Calculated properties

the reaction Ni(Cp)* → Ni(cyclo[CCHCHCHCH])* + H* on Si-terminated NiSi2(111) precovered with 15.6 Ni per nm² (1.15 nm² cell) was studied in harmonic transition-state theory on rev-vdW-DF2 (remark: this method missed its lab check on clean surfaces' barriers), where its log10(k1/s⁻¹), forward step, T = 200 °C equals 4.3, its log10(k1/s⁻¹), forward step, T = 300 °C equals 5.8, its log10(k1/s⁻¹), forward step, T = 400 °C equals 6.8 and its log10 kb (s⁻¹ per site, unit coverages) at 300 °C equals 12.2.
Within harmonic transition-state theory on r²SCAN+rVV10//rev-vdW-DF2, the elementary step *MoO2I → *MoO2 + *I on tetragonal-phase MoSi2(110) with mixed Mo/Si termination (remark: the same calculation in rev-vdW-DF2 missed its lab check on barriers; the saddle has no imaginary mode on a rigid slab) is found to have a log10(k1/s⁻¹), forward step, T = 200 °C of 7.8, a log10(k1/s⁻¹), forward step, T = 300 °C of 8.6, a log10(k1/s⁻¹), forward step, T = 400 °C of 9.1 and a log10 kb (s⁻¹ per site, unit coverages) at 300 °C of 9.8.
Within harmonic transition-state theory on RPBE//rev-vdW-DF2, WF6* → WF5* + F* on tetragonal WSi2(112), Si-terminated, 3.2 N(CH3)2 nm⁻² precoverage (1.24 nm² cell) (remark: may be too fast, as any rise to the separated fragments isn't counted; the reactant is unbound in this method, so this means little) is found to have a log10(k1/s⁻¹), forward step, T = 200 °C of 6.2, a log10(k1/s⁻¹), forward step, T = 300 °C of 7.2 and a log10(k1/s⁻¹), forward step, T = 400 °C of 8.0.
Within harmonic transition-state theory on r²SCAN+rVV10//rev-vdW-DF2, the elementary step Ir(acac)(CO)2* → Ir(CO)2* + acac* on Ir(211) predosed with H to 5.5 per nm² (1.82 nm² cell, acac: acetylacetonate) (remark: the same calculation in rev-vdW-DF2 missed its lab check on clean surfaces' barriers; an adsorbed state may be short-lived; may be too fast, as any rise to the separated fragments isn't counted) is found to have a log10(k1/s⁻¹), forward step, T = 200 °C of 10.2, a log10(k1/s⁻¹), forward step, T = 300 °C of 10.8 and a log10(k1/s⁻¹), forward step, T = 400 °C of 11.2.
the dissociation of adsorbed CH3CHCHC to adsorbed CH3CCHC and H on Sc/Si-terminated ScSi(010) (unit cell with c < a < b) was studied in harmonic transition-state theory on rev-vdW-DF2 (remark: this method missed its lab check on barriers), where its log10(k1/s⁻¹), forward step, T = 200 °C equals 5.9, its log10(k1/s⁻¹), forward step, T = 300 °C equals 7.1, its log10(k1/s⁻¹), forward step, T = 400 °C equals 7.9 and its log10 kb (s⁻¹ per site, unit coverages) at 300 °C equals 5.1.
Within harmonic transition-state theory on rev-vdW-DF2, CH3CH2OH* → CH3CH2O* + H* on EtCp-precovered Mo(110) (2.3 EtCp/nm²) (1.75 nm² cell) (remark: this method missed its lab check on clean surfaces' barriers) is found to have a log10(k1/s⁻¹), forward step, T = 200 °C of 11.5, a log10(k1/s⁻¹), forward step, T = 300 °C of 11.5, a log10(k1/s⁻¹), forward step, T = 400 °C of 11.6 and a log10 kb (s⁻¹ per site, unit coverages) at 300 °C of -3.1.
the dissociation step *CHOH → *CH + *OH on the (100) facet of Rh was studied in harmonic transition-state theory on optB88-vdW//rev-vdW-DF2 (remark: the same calculation in rev-vdW-DF2 missed its lab check on barriers), where its log10(k1/s⁻¹), forward step, T = 200 °C equals 8.5, its log10(k1/s⁻¹), forward step, T = 300 °C equals 9.2, its log10(k1/s⁻¹), forward step, T = 400 °C equals 9.7 and its log10 kb (s⁻¹ per site, unit coverages) at 300 °C equals 1.1.
Within harmonic transition-state theory on optB88-vdW//rev-vdW-DF2, the reaction CoH(PF3)4* → CoH(PF3)3* + PF3* on Si-terminated CoSi2(111) precovered with 4.0 CH3 per nm² (1.49 nm² cell) (remark: the same calculation in rev-vdW-DF2 missed its lab check on clean surfaces' barriers; the barrier may be too high, as the path starts above the reactants' lowest state; the layer rearranges into a higher form than its reference, and a lower one may exist; may be too fast, as any rise to the separated fragments isn't counted) is found to have a log10(k1/s⁻¹), forward step, T = 200 °C of -4.8, a log10(k1/s⁻¹), forward step, T = 300 °C of -1.6, a log10(k1/s⁻¹), forward step, T = 400 °C of 0.7 and a log10(sr) at 300 °C, with sr the reactive sticking coefficient without blocking by the layer of -12.3.
the dissociation of CHCCHC* into CCHCC* and H* on the Si-terminated HfSi(210) surface (lattice parameters b < c < a) was studied in harmonic transition-state theory on RPBE//rev-vdW-DF2, where its log10(k1/s⁻¹), forward step, T = 200 °C equals -0.1, its log10(k1/s⁻¹), forward step, T = 300 °C equals 2.3, its log10(k1/s⁻¹), forward step, T = 400 °C equals 4.0 and its log10 kb (s⁻¹ per site, unit coverages) at 300 °C equals 7.8.
Within harmonic transition-state theory on optB88-vdW//rev-vdW-DF2, the formation of Mo(NH)(PF3)* and H* from Mo(NH2)(PF3)* on the Mo/N-terminated β-Mo2N(001) slab (remark: the same calculation in rev-vdW-DF2 missed its lab check on barriers) is found to have a log10(k1/s⁻¹), forward step, T = 200 °C of 0.6, a log10(k1/s⁻¹), forward step, T = 300 °C of 2.6 and a log10(k1/s⁻¹), forward step, T = 400 °C of 4.1.
CH2N_ads → CH2_ads + N_ads on aluminum-terminated Ni2Al3(10-11) was studied in harmonic transition-state theory on rev-vdW-DF2 (remark: this method missed its lab check on barriers; a structure isn't fully relaxed), where its log10(k1/s⁻¹), forward step, T = 200 °C equals 2.9, its log10(k1/s⁻¹), forward step, T = 300 °C equals 4.8, its log10(k1/s⁻¹), forward step, T = 400 °C equals 6.2 and its log10 kb (s⁻¹ per site, unit coverages) at 300 °C equals -6.3.
the reaction IrCl(CO)* → IrCl* + CO* on Si-terminated IrSi(011) (axes b < a < c) precovered with 2.5 Cl per nm² (1.57 nm² cell) was studied in harmonic transition-state theory on rev-vdW-DF2 (remark: this method missed its lab check on clean surfaces' barriers; an adsorbed state may be short-lived), where its log10(k1/s⁻¹), forward step, T = 200 °C equals 0.9, its log10(k1/s⁻¹), forward step, T = 300 °C equals 2.9 and its log10(k1/s⁻¹), forward step, T = 400 °C equals 4.4.
the reaction Hf(Cp)* + H* → Hf* + CpH* on Hf/N-terminated HfN(100) was studied in harmonic transition-state theory on rev-vdW-DF2 (remark: this method missed its lab check on barriers; a lower minimum lies just before the saddle; only an estimate, as no saddle converged), where its log10 of the site-normalized forward rate constant in s⁻¹ at unit coverages, 200 °C equals -10.4, its log10 of the site-normalized forward rate constant in s⁻¹ at unit coverages, 300 °C equals -6.3 and its log10 of the site-normalized forward rate constant in s⁻¹ at unit coverages, 400 °C equals -3.5.
the reaction Ti(CH3)2Cp2* → Ti(CH3)Cp2* + CH3* on Si-terminated C54-TiSi2(111) precovered with 8.8 Cl per nm² (1.82 nm² cell) was studied in harmonic transition-state theory on rev-vdW-DF2 (remark: this method missed its lab check on clean surfaces' barriers; the surface itself rearranges; the layer rearranges into a lower form than its reference; the barrier may be far too high, as the path may not begin at the reactant's lowest pose; counts from the reactant's rearranged layer; the top may be too high, as its layer is in a higher form than the reactant's; may include a further rebuilding of the surface; no saddle, and the path may rise further; may be too fast, as any rise to the separated fragments isn't counted), where its log10(k1/s⁻¹), forward step, T = 200 °C equals 6.7, its log10(k1/s⁻¹), forward step, T = 300 °C equals 7.8 and its log10(k1/s⁻¹), forward step, T = 400 °C equals 8.6.
Within harmonic transition-state theory on r²SCAN+rVV10//rev-vdW-DF2, the reaction C2H5* → CH3* + CH2* on Al/Cu-terminated η2-CuAl(001) (axes b < c < a) (remark: the same calculation in rev-vdW-DF2 missed its lab check on barriers) is found to have a log10(k1/s⁻¹), forward step, T = 200 °C of -11.4, a log10(k1/s⁻¹), forward step, T = 300 °C of -7.1, a log10(k1/s⁻¹), forward step, T = 400 °C of -4.1 and a log10 kb (s⁻¹ per site, unit coverages) at 300 °C of -6.8.
the reaction Ni(CH3C(CH2)CH3)Cl* → NiCl* + CH3C(CH2)CH3* on Al-terminated NiAl(100) was studied in harmonic transition-state theory on rev-vdW-DF2 (remark: this method missed its lab check on barriers; a bond is so stretched that an adsorbate may be little more than its pieces; the barrier may be too low, as DFT didn't follow the whole path), where its log10(k1/s⁻¹), forward step, T = 200 °C equals 6.8, its log10(k1/s⁻¹), forward step, T = 300 °C equals 7.9 and its log10(k1/s⁻¹), forward step, T = 400 °C equals 8.7.
the reaction ScCp2Cl* → ScCpCl* + (Cp)* on Al/Sc-terminated Al3Sc(111) precovered with 10.3 H per nm² (2.03 nm² cell) was studied in harmonic transition-state theory on optB88-vdW//rev-vdW-DF2 (remark: the same calculation in rev-vdW-DF2 missed its lab check on clean surfaces' barriers; DFT didn't follow the whole path; may be too fast, as any rise to the separated fragments isn't counted), where its log10(k1/s⁻¹), forward step, T = 200 °C equals 2.5, its log10(k1/s⁻¹), forward step, T = 300 °C equals 4.3 and its log10(k1/s⁻¹), forward step, T = 400 °C equals 5.5.
the reaction Cu(acac)2* → Cu(CH3C(O)CHC(CH2)O)(acac)* + H* on Al-terminated θ-CuAl2(001) (acac: acetylacetonate) was studied in harmonic transition-state theory on optB88-vdW//rev-vdW-DF2 (remark: the same calculation in rev-vdW-DF2 missed its lab check on barriers; the surface itself rearranges; it probably has a faster way to split), where its log10(k1/s⁻¹), forward step, T = 200 °C equals 2.5, its log10(k1/s⁻¹), forward step, T = 300 °C equals 4.5 and its log10(k1/s⁻¹), forward step, T = 400 °C equals 5.8.
Within harmonic transition-state theory on rev-vdW-DF2, the decomposition of Si3H8* to SiH3SiHSiH3* + H* over silicon-terminated Mo3Si(110) with preadsorbed bromine (7.4 atoms/nm²) (1.35 nm² cell) (remark: this method missed its lab check on clean surfaces' barriers; it may split as it lands; the saddle has no imaginary mode on a rigid slab) is found to have a log10(k1/s⁻¹), forward step, T = 200 °C of -0.1, a log10(k1/s⁻¹), forward step, T = 300 °C of 1.6 and a log10(k1/s⁻¹), forward step, T = 400 °C of 2.8.
Within harmonic transition-state theory on rev-vdW-DF2, the surface reaction SiBr2N(CH3)2_ads → N(CH3)2_ads + SiBr2_ads on Mo5Si3(110), Si termination (remark: this method missed its lab check on barriers) is found to have a log10(k1/s⁻¹), forward step, T = 200 °C of 8.3, a log10(k1/s⁻¹), forward step, T = 300 °C of 9.3, a log10(k1/s⁻¹), forward step, T = 400 °C of 9.9 and a log10 kb (s⁻¹ per site, unit coverages) at 300 °C of 3.1.
Within harmonic transition-state theory on r²SCAN+rVV10//rev-vdW-DF2, the reaction TiF4* → TiF3* + F* on Si/Ti-terminated Ti5Si3(0001) (remark: the same calculation in rev-vdW-DF2 missed its lab check on barriers; run without spin, with rev-vdW-DF2's change with spin added; the program warned about an electronic state; the saddle has no imaginary mode on a rigid slab) is found to have a log10(k1/s⁻¹), forward step, T = 200 °C of 12.2, a log10(k1/s⁻¹), forward step, T = 300 °C of 12.2, a log10(k1/s⁻¹), forward step, T = 400 °C of 12.3 and a log10 kb (s⁻¹ per site, unit coverages) at 300 °C of 0.9.
Within harmonic transition-state theory on optB88-vdW//rev-vdW-DF2, CH3CH2I(ads) → C2H5(ads) + I(ads) on Ru(0001) at a CH2CHCH2 precoverage of 2.9 nm⁻² (1.02 nm² cell) (remark: the same calculation in rev-vdW-DF2 missed its lab check on clean surfaces' barriers; the program warned about an electronic state) is found to have a log10(k1/s⁻¹), forward step, T = 200 °C of 11.0, a log10(k1/s⁻¹), forward step, T = 300 °C of 11.4, a log10(k1/s⁻¹), forward step, T = 400 °C of 11.7 and a log10 kb (s⁻¹ per site, unit coverages) at 300 °C of -1.2.
the reaction CoCp2* → Co(cyclo[CCHCHCHCH])(Cp)* + H* on Co/Si-terminated CoSi(100) precovered with 6.4 Cl per nm² (1.56 nm² cell) was studied in harmonic transition-state theory on r²SCAN+rVV10//rev-vdW-DF2 (remark: the same calculation in rev-vdW-DF2 missed its lab check on clean surfaces' barriers; includes a transfer of charge that depends on the cell, and is probably overstated; the slab's lower magnetic state isn't used; may be too fast, as any rise to the separated fragments isn't counted), where its log10(k1/s⁻¹), forward step, T = 200 °C equals 5.1, its log10(k1/s⁻¹), forward step, T = 300 °C equals 6.4 and its log10(k1/s⁻¹), forward step, T = 400 °C equals 7.2.
the step in which adsorbed cyclo[CH(CH3)CH2CH2CH2CH2] gives up H to the Al-terminated ZrAl3(110) surface of the D0_23 phase, leaving cyclo[C(CH3)CH2CH2CH2CH2]* was studied in harmonic transition-state theory on r²SCAN+rVV10//rev-vdW-DF2 (remark: the same calculation in rev-vdW-DF2 missed its lab check on barriers), where its log10(k1/s⁻¹), forward step, T = 200 °C equals -1.8, its log10(k1/s⁻¹), forward step, T = 300 °C equals 0.6, its log10(k1/s⁻¹), forward step, T = 400 °C equals 2.3, its log10 kb (s⁻¹ per site, unit coverages) at 300 °C equals 2.9 and its log10 γ at 300 °C, γ = reaction probability per gas-surface collision equals -11.7.
the surface reaction WI2_ads → WI_ads + I_ads on single-crystal W(110) was studied in harmonic transition-state theory on RPBE//rev-vdW-DF2 (remark: a bond is so stretched that an adsorbate may be little more than its pieces; the barrier may be too low, as DFT didn't follow the whole path), where its log10(k1/s⁻¹), forward step, T = 200 °C equals 11.0, its log10(k1/s⁻¹), forward step, T = 300 °C equals 11.2 and its log10(k1/s⁻¹), forward step, T = 400 °C equals 11.4.
the reaction CH2CHCH2* → CH2CHCH* + H* on Al/Rh-terminated RhAl(110) precovered with 4.0 Al(CH3) per nm² (1.01 nm² cell) was studied in harmonic transition-state theory on RPBE//rev-vdW-DF2, where its log10(k1/s⁻¹), forward step, T = 200 °C equals 1.5, its log10(k1/s⁻¹), forward step, T = 300 °C equals 3.5, its log10(k1/s⁻¹), forward step, T = 400 °C equals 4.9 and its log10 kb (s⁻¹ per site, unit coverages) at 300 °C equals 8.6.
Within harmonic transition-state theory on r²SCAN+rVV10//rev-vdW-DF2, the dissociation of CH3CCHCCH2* into CH2CCHCCH2* and H* on the Al-terminated RuAl(100) surface precovered with 7.4 Al atoms/nm² (1.07 nm² cell) (remark: the same calculation in rev-vdW-DF2 missed its lab check on clean surfaces' barriers) is found to have a log10(k1/s⁻¹), forward step, T = 200 °C of 1.8, a log10(k1/s⁻¹), forward step, T = 300 °C of 3.6, a log10(k1/s⁻¹), forward step, T = 400 °C of 4.9 and a log10 kb (s⁻¹ per site, unit coverages) at 300 °C of 0.4.
the decomposition of AlCl3* to AlCl2* + Cl* over aluminum-terminated Al3Ti(110) with preadsorbed iodine (6.4 atoms/nm²) (1.4 nm² cell) was studied in harmonic transition-state theory on rev-vdW-DF2 (remark: this method missed its lab check on clean surfaces' barriers; an adsorbed state may be short-lived; the layer has a lower arrangement that the search missed; the saddle has no imaginary mode on a rigid slab; getting through the layer probably has a higher barrier; the saddle is mainly another motion than the bond's breaking; may be too fast, as any rise to the separated fragments isn't counted), where its log10(k1/s⁻¹), forward step, T = 200 °C equals -3.2, its log10(k1/s⁻¹), forward step, T = 300 °C equals -0.6 and its log10(k1/s⁻¹), forward step, T = 400 °C equals 1.2.
Within harmonic transition-state theory on optB88-vdW//rev-vdW-DF2, the reaction Si3H8* → SiH3SiH2SiH2* + H* on Si-terminated NbSi2(10-12) precovered with 3.9 N(CH3)2 per nm² (1.53 nm² cell) (remark: the same calculation in rev-vdW-DF2 missed its lab check on clean surfaces' barriers; an adsorbed state may be short-lived; it may split as it lands; the surface itself rearranges; the layer rearranges into a higher form than its reference, and a lower one may exist) is found to have a log10(k1/s⁻¹), forward step, T = 200 °C of 6.1, a log10(k1/s⁻¹), forward step, T = 300 °C of 6.7 and a log10(k1/s⁻¹), forward step, T = 400 °C of 7.1.